BaSr2V2O8 [R-3m, no. 166] was studied in HSE, where its computed minimum direct band gap equals 5.47 eV and its computed electronic band gap Eg with SOC included equals 5.31 eV.
Within r²SCAN, Ca2Cu3AgGe4 [P-4m2, no. 115] is found to have an absorptive part of the interband relative permittivity at 3 eV of 8.1 and an absorptive part of the interband relative permittivity at 5 eV of 7.5.
Within r²SCAN, Mn2Pd7Au3 [Fmmm] is found to have an electronic DOS at the Fermi energy of 0.53 per eV per atom.
Within r²SCAN, CaCo2P2 [P-3m1, no. 164] is found to have a zz component of the Ca electric-field-gradient tensor in its principal axis system of -0.96 ×10²¹ V/m², a Ca quadrupolar asymmetry parameter ηQ of 0.00, a size of the Ca NMR quadrupolar coupling CQ of 0.950 MHz, a highest-frequency Ca NQR line of 0.204 MHz, a zz component of the Co electric-field-gradient tensor in its principal axis system of 2.21 ×10²¹ V/m² and a Co quadrupolar asymmetry parameter ηQ of 0.00.
NaHgScCl6 [P-31c, no. 163] was studied in r2SCAN+rVV10, where its zz component of the Na electric-field-gradient tensor in its principal axis system equals 0.00 ×10²¹ V/m², its zz component of the Sc electric-field-gradient tensor in its principal axis system equals -0.134 ×10²¹ V/m², its Sc quadrupolar asymmetry parameter ηQ equals 0.00, its size of the Sc NMR quadrupolar coupling CQ equals 0.713 MHz, its highest-frequency Sc NQR line equals 0.153 MHz and its zz component of the Cl electric-field-gradient tensor in its principal axis system equals -8.07 ×10²¹ V/m².
Within r²SCAN, Ni6AlGe [P4/mmm, no. 123] is found to have a mean net atomic charge of Ni from Bader analysis of -0.38 e, a mean net atomic charge of Al from Bader analysis of 2.05 e and a mean net atomic charge of Ge from Bader analysis of 0.23 e.
Within r²SCAN, the 119Sn Mössbauer spectrum of Zr4AlSn [I422, no. 97] is found to have an isomer shift (IS) at the Sn site relative to CaSnO3 or SnO2 of 1.67 mm/s, a quadrupole splitting (QS) at the Sn site of -0.85 mm/s, a zz component of the Sn electric-field-gradient tensor in its principal axis system of 10.3 ×10²¹ V/m² and a Sn quadrupolar asymmetry parameter ηQ of 0.00.
Within r²SCAN, Pd3PtSe4 [P42/m] is found to have a zz component of the Se electric-field-gradient tensor in its principal axis system of -6.63 ×10²¹ V/m² and a Se quadrupolar asymmetry parameter ηQ of 0.50.
Within r²SCAN, CuFeCr4S8 [F-43m, no. 216] is found to have a C11 of 149 GPa, a C12 of 68.1 GPa and a C44 of 50.4 GPa.
Ti2TaPd9 [P4/mmm, no. 123] was studied in r²SCAN, where its shortest Ti–Pd bond length equals 2.72 angstrom, its minimum Pd–Pd interatomic distance equals 2.76 angstrom and its shortest Ta–Pd bond length equals 2.76 angstrom.
Mg6Rh5Au [Cmmm, no. 65] was studied in r²SCAN, where its Rh 4d projected DOS at the Fermi level (states/eV per Rh atom) equals 0.58 and its Au 5d projected DOS at the Fermi level (states/eV per Au atom) equals 0.094.
Within r²SCAN, Sr2Pd3SnGe4 [P-4m2, no. 115] is found to have an electronic DOS at the Fermi energy of 0.34 per eV per atom.